Task: estimate the HSE06 ΔSCF on r2SCAN geometries result for an O atom (neighbours Zn at 1.92 Å (which has 4 O), Zn at 2.03 Å (4 O), In at 2.17 Å (6 O), In at 2.23 Å (6 O); 2.58 Å from the defect) at an O vacancy holding one H (charge +1; as H on metal; the missing O was bonded to 1 Ga and 2 Zn; nearest metals Ga at 1.7 Å, Zn at 2.2 Å, Zn at 2.3 Å, Ga at 3.2 Å and Ga at 3.4 Å) in InGaZnO4 in the amorphous state (remark: not checked against measurements; a learned potential made the glass; without the cell's charged background, about 0.2 eV higher per unit of positive charge).
Answer: core-level O 1s binding-energy shift (relative to its element's mean in the defect-free film) -0.09 eV

Q: What does r2SCAN+rVV10//rev-vdW-DF2 give for the reaction AlH(CH3)2* → AlH(CH3)* + CH3* on Al/Rh-terminated RhAl(110) (remark: the same calculation in rev-vdW-DF2 missed its lab check; a bond is so stretched that an adsorbate may be little more than its pieces; only an estimate, as no saddle converged)?
A: The activation barrier from the adsorbed reactant is 0.14 eV.

Q: What does ωB97M-V//r2SCAN+rVV10 give for the reaction Ru(acac)2(CO)2 → Ru(acac)2(CO)* + CO (Ru(acac)2(CO)2 = bis(acetylacetonato)dicarbonylruthenium) at a full inhibitor layer of (dimethylamino)trimethylsilane (bound by SiMe3(NMe2) + H* → SiC3H9* + C2H7N; 2.8 per nm²) on a-SiO2 (4.1 OH/nm²) (surface cell area 1.45 nm²) (remark: not checked against measurements; one patch of a glass that a learned potential made; the separated products may be too high; the slab has a lower form)?
A: The reaction energy (from the separated reactants to the separated products) is 1.41 eV.

Q: What does r2SCAN+rVV10 give for a surface Ir atom (bonded to 9 Ir, and to Al of the adsorbate; 1.3 Å below the adsorbate-free surface's top heavy atom) beside reacted AlMe2Cl (split into CH3AlCl (on Ir and O) and CH3 (on O)) on Ir(111)-(2×2) with 0.25 ML of O in fcc sites (surface coverage 0.98 nm⁻²) (remark: other products may be lower)?
A: The shortest bond length Ir-Ir is 2.63 Å, the longest bond length Ir-Ir is 2.81 Å and the bond length Ir-Al (to the adsorbate) is 2.45 Å.